Simulation summary

optB88-vdW predicts that a neutral Se-site vacancy in Cd₃SeTe₂ [C2] (periodic cell with 24 atoms) has an electronic density of states near the Fermi level (within about 0.4 eV) of 0.034 states/eV per atom.
r2SCAN gives a neutral Mo-site vacancy (site 1 of 3) in Mo₇TiN₈ [P3m1] (periodic cell with 32 atoms) an electronic density of states near the Fermi level (within about 0.4 eV) of 0.414 states/eV per atom.
r2SCAN gives PtCd2 [Fm-3m] (remark: doubtful) an electronic density of states near the Fermi level (within about 0.4 eV) of 0.295 states/eV per atom.
PBE predicts that NbSiC2 [P3m1] has an electronic density of states near the Fermi level (within about 0.4 eV) of 0.368 states/eV per atom.
r2SCAN gives V substituting for Mo (site 2 of 2) in TiMoN2 [P3m1] (1 in 8) an electronic density of states near the Fermi level (within about 0.4 eV) of 0.505 states/eV per atom.
PBE gives Pd₅Sr [P6/mmm] an electronic density of states near the Fermi level (within about 0.4 eV) of 0.885 states/eV per atom.
PBEsol gives Nb an electronic density of states near the Fermi level (within about 0.4 eV) of 1.384 states/eV per atom.
LDA gives a Sn substitutional on Ge in Ti₃C₂Ge [P6₃/mmc] (with 25% tin) an electronic density of states near the Fermi level (within about 0.4 eV) of 0.311 states/eV per atom.
r2SCAN predicts that a neutral Zr-site vacancy (14-fold site) in PtTiZr₂Si₄ [Pm] (periodic cell with 32 atoms) (remark: doubtful: the average over energy may be far from the value at the Fermi level itself, and can even change the other way) has an electronic density of states near the Fermi level (within about 0.4 eV) of 0.478 states/eV per atom.
LDA predicts that a Mn substitutional on Co in Al₆Co [I4/mmm] (1 of 5 replaced) has an electronic density of states near the Fermi level (within about 0.4 eV) of 0.470 states/eV per atom.
r2SCAN gives C substituting for N (site 1 of 2) in HfZr2N3 [Immm] (16.7% C) (remark: doubtful: the k-mesh, or the interpolation on it, may be too coarse) an electronic density of states near the Fermi level (within about 0.4 eV) of 0.266 states/eV per atom.
r2SCAN+D3(BJ)-ATM predicts that a B substitutional on C (site 3 of 3) in Nb₂Si₃C₅ [Imm2] (with 4% boron) (remark: doubtful: the cells may differ in a second way, such as a distortion that only some of them made, so their differences needn't come from the stated change) has an electronic density of states near the Fermi level (within about 0.4 eV) of 0.349 states/eV per atom.
optB88-vdW predicts that a Ti substitutional on vanadium in VSc₂N₃ [P3̄m1] (1 of 4 replaced) has an electronic density of states near the Fermi level (within about 0.4 eV) of 0.319 states/eV per atom.
WC gives a Li substitutional on Ni (next to 4 Co, 4 Fe and 4 Ni) in Ni₃Co₃Fe₂ [P4̄m2] (with 16.7% lithium) an electronic density of states near the Fermi level (within about 0.4 eV) of 0.921 states/eV per atom, a spin polarization around the Fermi energy of -36.86 %, a total spin moment m_s of the cell of 22.21 μB and a maximum atom-resolved spin moment of 2.684 μB.
optB88-vdW gives V₂W₂ScHf [Imm2] an electronic density of states near the Fermi level (within about 0.4 eV) of 1.548 states/eV per atom.
PBEsol predicts that a neutral Si vacancy (site 2 of 4) in SnSi4Ge5 [Cm] (30-atom cell) has an electronic density of states near the Fermi level (within about 0.4 eV) of 0.209 states/eV per atom.